[MACE-MPA-0 (machine-learned potential)] HfZr2NbSe8 in I4/mmm: V/N = 23.2 A^3/atom
[SevenNet-0 (machine-learned potential)] Ga2In2PSb3 in P3m1, -2.4% isotropic strain within the (0001) plane: E_strain = 6.617 meV atom⁻¹, mean biaxial stress (tension positive) = -1.471 GPa
[MACE-MPA-0 (machine-learned potential)] Ce2SeH4 in R-3m: elastic stiffness c44 = 41.19 GPa, Poisson's ratio (Hill) = 0.195, polycrystalline longitudinal sound velocity = 4.600 km/s, transverse wave speed c_T in a polycrystalline solid = 2.832 km/s, Θ_D (elastic) = 385.3 K
[DFT (r2SCAN)] ZnHg2MgTe4 in P-4m2: Θ_D (elastic) = 163.9 K
[GW (G0W0 from HSE06)] CdCs4As2 in R-3m: calculated direct gap E_g,dir = 1.896 eV
[PET-OMAD-S (machine-learned potential)] AgRbC2 in P42/mmc: E_form = 0.46 eV per atom
[DFT (PBEsol)] Ni5Fe in Cmmm: crystal density = 9.200 g/cc, mean nearest-neighbour distance = 2.443 Å, lattice parameter a = 3.482 Å, unit-cell edge length b = 10.38 Å, unit-cell edge length c = 3.490 Å, Ni-site bond length averaged over the 12 nearest neighbours = 2.459 Å
[DFT (r2SCAN)] Au2Nb3Ti3 in R32: calculated VBM–CBM gap = 0.00 eV